Computed values

We ran r2SCAN on MnP-type rhodium germanide (uniaxial ε_[100] = +2.4%, ε⊥ = 0) and found that its average nearest-neighbour interatomic distance is 2.492 Å, its shortest bond length from Ge to its first coordination sphere is 2.492 Å and its maximum distance from Ge to its first-shell neighbors is 2.920 Å. We ran PBEsol on LiMnSeTe (space group Cm) (+3% uniaxial strain along [100], other dimensions held) and found that its average nearest-neighbour interatomic distance is 2.530 Å, its shortest bond length from Se to its first coordination sphere is 2.456 Å and its maximum distance from Se to its first-shell neighbors is 2.562 Å.